Computed values

Crystal, Space group, System, Theory, Remark, Result
MoN, Pnma, "interstitial Fe (Fe_i) diffusion, cell edges ordered b < c < a", r²SCAN, "not checked against measurements; the perfect host can distort, which makes this less sure", "E_m along [010] 3.59 eV; upper limit on the migration energy for diffusion in all three dimensions 3.61 eV; formation energy of the highest transition state for Fe migration, referenced to bulk Fe 7.95 eV"
fluorinated (111) facet of bixbyite In2O3 carrying 3.4 F per square nanometre, -, "ligand transfer F* + HI → I* + HF, which hands I to a top In atom (originally bonded to 3 O and 3 F), 1.78 nm² slab cell", transition-state theory on HSE06-D3(BJ)//r2SCAN+rVV10, r2SCAN+rVV10 missed its lab check on barriers; the reagent may bind far more strongly at the surface's O, log10 of the first-order rate constant in s⁻¹ for reaction of the adsorbed reactant at 150 °C 6.0; log10 of the first-order rate constant in s⁻¹ for reaction of the adsorbed reactant at 250 °C 7.1; log10 of the first-order rate constant in s⁻¹ for reaction of the adsorbed reactant at 350 °C 7.9